At the DFT (r2SCAN) level, Cl at the Σ5 (001) twist GB in fcc Ir (one solute per 0.74 nm² of boundary area) (remark: not checked against measurements) shows a free-surface segregation energy from a substitutional site in bulk Ir (negative if bound) (solute left where the cleavage finds it) of -6.23 eV.
According to ωB97X-D3(BJ), gaseous BMe⁺ (doublet, cation of: methylboron) has a zero-point energy of 0.956 eV, a lowest harmonic wavenumber of 618 cm-1 and a highest harmonic wavenumber of 3084 cm-1.
At the hybrid DFT (HSE06) level, a vacancy–hydrogen defect pair (Vac_In–Hᵢ) in IGZO (InGaZnO₄) in P2/m (ordered cation arrangement, most stable geometry at each charge q) (remark: the supercell may bias an open shell's anisotropy; not checked against measurements) shows a slope of the formation energy with tensile biaxial strain in the (001) plane (charge -1, Fermi level at the valence band top) of -2 meV/% and a slope of the formation energy with tensile strain under uniaxial stress along [100] (charge -1, Fermi level at the valence band top) of 27 meV/%.
At the PBE0-D3(BJ) on r2SCAN+rVV10 geometries level, the reaction Hf-O + HCl → Hf-Cl + H-O of one molecule with one Hf-O bond in amorphous phase of HfO₂ (one 1.92 Å bond screened for low saddle-point and product energies, nearest neighbours 7 O for the attacked Hf and 2 Hf for the leaving O, whose bond angle is 113°) (remark: the same calculation in r2SCAN+rVV10 missed its lab check on reaction energies; a learned potential made the glass; other bonds change too; the search is unsure in glasses with a metal; the molecule falls apart with no barrier; the attacked bond doesn't fully break) shows a reaction energy (from the free gas and the empty glass, negative if favourable) of -0.74 eV.
According to DFT (r2SCAN), O_i point defect near the SiO₂-on-Si₃N₄ interface (distance to interface 1 = 5.5 Å, in a-SiO₂, CN(Si) = 2 at q = 0, CN(Si) = 2 at q = -2) (remark: one site in one model; the defect moves or rebonds away from this site; not converged with the cell's size; its depth differs with its charge; the same calculation in HSE06 missed its lab check) has a transition level above valence band of amorphous Si3N4 (0/-2) of 0.92 eV.
According to RPBE//rev-vdW-DF2, the formation of Mo(NH₂)Br₄* and H* from Mo(NH₃)Br₄* on the Mo/N-terminated β-Mo₂N(001) slab has an activation barrier from the adsorbed reactant of 1.26 eV.
At the r2SCAN-D4/SMD//B3LYP-D4 level, the cleavage of the Ga–As bond by H₃PO₄ in water for the Ga(OH)₂(H₂O)-AsH₂ cluster model of GaAs (2 extra explicit H2O, [etchant] = 1 M, incoming ligand coordinates to the metal first) (remark: this method missed its lab check; includes the metal's uptake of water; the metal may hold too few waters) shows a Gibbs energy of the reactant complex relative to the separated reactants (25 °C) of -34.3 kJ/mol, a Gibbs energy of the first transition state relative to the separated reactants (Ga-O forms, 25 °C) of 3.2 kJ/mol, a Gibbs energy of the first intermediate relative to the separated reactants (with the bond whole and a new group other than water on the metal, 25 °C) of -41.4 kJ/mol, a Gibbs energy of the second transition state relative to the separated reactants (2 H transfers, 25 °C) of 13.5 kJ/mol, a Gibbs energy of the second intermediate relative to the separated reactants (with the bond whole and a new group other than water on the metal, 25 °C) of -19.8 kJ/mol and a Gibbs energy of the product complex relative to the separated reactants (25 °C) of -19.7 kJ/mol.
At the transition-state theory on HSE06-D3(BJ)//r2SCAN+rVV10 level, the reaction O-H* + Ru(tmm)(CO)3 → O-Ru(CO)3(tmm·H)* (Ru(tmm)(CO)3 = tricarbonyl(trimethylenemethane)ruthenium) at a full inhibitor layer of 2,2,6,6-tetramethyl-3,5-heptanedione (enol) (bound by Hthd + OH* → C11H19O2* + H2O; 1.4 per nm²), less one molecule per cell, on non-crystalline SiO₂ with 4.1 surface OH groups per square nanometer (surface cell area 1.45 nm², p = 10 Pa) (remark: not checked against measurements; one patch of a glass that a learned potential made; the product can fall back, so it assumes a further step that takes 1 s; the slab has a lower form; with estimated vibrations) shows a log10 of the net rate per site in s⁻¹, ignoring competing reactions (150 °C) of -5.3, a log10 of the net rate per site in s⁻¹, ignoring competing reactions (250 °C) of -6.9 and a log10 of the net rate per site in s⁻¹, ignoring competing reactions (350 °C) of -8.1.
According to LC-ωPBE-D3(BJ)/SMD//B3LYP-D4, the aqueous cleavage of the Si-O bond of SiF2-O in the ring SiF2O(SiH2O)3 (a cluster model of SiO2) by F⁻ (3 further explicit waters, etchant at 1 mol/L, associative path) (remark: this method missed its lab check; the change with temperature is unreliable) has a log10 of the Eyring rate per bond in s⁻¹ (80 °C, 1 mol/L of etchant) of 5.0.
At the DFT (PBEsol) level, YRh3Si2 in Imma (r2SCAN structure, axes c < a < b) shows a ballistic conductance per area (across the (111) plane) of 0.211 ×10¹⁵ S/m².
According to r2SCAN+rVV10, the reaction Mo(PhEt)2 → C16H19Mo* + H* (by C-H scission, on the surface's metal atoms; Mo(PhEt)2 = bis(ethylbenzene)molybdenum) at a full inhibitor layer of 3-hexyne (bound by hexyne → C6H9* + ½ H2; 2.8 per nm²), less one molecule per cell, on bare TiN(100) surface (A = 1.78 nm² per cell) (remark: an unconfirmed saddle) has a Bader charge of the reacting C atom at the transition state of -0.28 e and a Bader charge of the reacting H atom at the transition state of -0.12 e.
At the RPBE ΔSCF on r2SCAN+rVV10 geometries level, an I atom (bonded to Hf, and to Al and 2 Ru of the surface; one of 2 alike) of intact adsorbed HfI4 on bare RuAl(110) surface (adsorbed at an areal density of 1.00/nm²) (remark: its lab check passed, but had no case like this; partly dissociated, with a bond stretched by over 18%) shows a core-level I 3d5/2 binding energy (from the Fermi level, calibrated to one measured line) of 619.93 eV.